{"compound": "Co2CrGa", "space_group": "Fm-3m", "method": "r2SCAN", "remark": "without LO-TO splitting", "top optical phonon [cm⁻¹]": 265}